Within B2GP-PLYP-D3(BJ)//ωB97X-D3(BJ), the gas-phase dissociative ionization e⁻ + LaCl2(OtBu) → LaCl(OtBu) + Cl⁺ + 2 e⁻ (remark: not checked against measurements) is found to have a thermochemical onset at 0 K of 18.13 eV.

Within r2SCAN-D4//ωB97X-D3(BJ), the WCl4(thf)⁺ + O⁻ ion-pair channel in electron collisions with gas-phase WOCl4(thf) (thf: tetrahydrofuran) (remark: not checked against measurements) is found to have a thermochemical onset at 0 K of 11.78 eV.

Within CCSD(T)//ωB97X-D3(BJ), gas-phase electron-impact dissociative ionization of Y(iPr)Cl2 to YCl2⁺ + iPr + 2 e⁻ (remark: not checked against measurements) is found to have a thermochemical onset at 0 K of 9.30 eV.

Within B2GP-PLYP-D3(BJ)//ωB97X-D3(BJ), the gas-phase dissociative ionization e⁻ + MoO2(NH2)(iPr-amd) → MoO2(NH2)⁺ + iPr-amd + 2 e⁻ (iPr-amd: N,N'-diisopropylacetamidinato) (remark: not checked against measurements) is found to have a thermochemical onset at 0 K of 12.45 eV.